DFT results

## Bi₂SnBe in I4̄2d
r²SCAN+rVV10 results
volume per atom: 30.4 A^3/atom

## Bi₂O₆S in C2/c
r²SCAN+rVV10 results
E_f: -1.55 eV atom⁻¹

## Pd6B in C2/m, no spin
DFT-r2SCAN results
volume per atom: 14.0 A^3/atom

## Ga₃BiO₆ in Pbcm, ISPIN = 1
r²SCAN+U+rVV10 results
volume per atom: 10.8 A^3/atom

## YGe3N3 in C2221
DFT-r2SCAN results
net spin moment: 0.00 μ_B/atom

## InZn₃AsTe₃ in Pmm2
r²SCAN+rVV10 results
net spin moment: 0.00 μ_B/atom

## MoH₂F₈ in P2₁
r²SCAN+rVV10 results
net spin moment: 0.00 μ_B/atom

## Ti₄InN₅ in P3̄m1
DFT-r2SCAN results
mass per unit volume: 5.93 g/cc
formation energy with respect to competing phases: 164 meV/atom
cohesive energy: 5.94 eV atom⁻¹
density of states at the Fermi level: 0.35 per eV per atom

## WRuCu₂O₆ in C2/m
DFT-r2SCAN results
volume per atom: 13.1 A^3/atom

## Nb₄As₃(130) in Cmcm
DFT-r2SCAN results
workfunction: 3.85 eV

## Au₂NiAs₂ in P2₁/c
r²SCAN+rVV10 results
E_f: -0.09 eV atom⁻¹

## Al₂PrLaO₆ in I4̄2m, plane: (0 0 1), along: 40 1 0
DFT-r2SCAN results
ideal shear strength: 28.9 GPa
shear strain at maximum shear stress: 21 %

## Bi₂Sb₂Se₃ in R3̄m
r²SCAN+D4 results
mass per unit volume: 6.93 g/cc
formation energy with respect to competing phases: 12 meV/atom
density of states at the Fermi level: 0.01 per eV per atom

## ZrB (zirconium monoboride) in Pnma
DFT-r2SCAN results
E_f: -0.74 eV atom⁻¹

## GaAlN2 in Pmc21
r²SCANh results
computed min. direct gap: 4.35 eV
mass per unit volume: 4.79 g/cc
formation energy with respect to competing phases: 3 meV/atom

## Al₂CaKF₉ in C222₁
DFT-r2SCAN results
net spin moment: 0.00 μ_B/atom

## ScMn₂LiRb₃F₁₁ in C2/m
r²SCAN+U results
volume per atom: 14.6 A^3/atom

## AlSi₅B₂₃ in P1
r²SCAN+rVV10 results
E_f: -0.03 eV atom⁻¹

## Ga₂In₃Cu₃P₂S₆ in Cm
DFT-HSE06 results
computed band gap: 1.63 eV

## ZnFe in P4/mmm
DFT-r2SCAN results
net spin moment: 1.26 μ_B/atom

## Ga₂SrAs₂O₇ in R32
DFT-HSE06 results
computed band gap: 5.38 eV

## Cr₂SrLi₂Se₅ in P3
DFT-r2SCAN results
remark: the magnetic order is undecided
site magnetic moment (max.): 2.98 μ_B
volume magnetization μ_0M: 0.33 T
energy by which FM order is favored over the best competing order: 0.0 meV per magnetic atom

## FeBa₂N in I4/mcm
DFT-r2SCAN results
elastic shear modulus: 21 GPa
E: 53 GPa

## MnHfO3 in R-3
r²SCANh results
computed band gap: 4.41 eV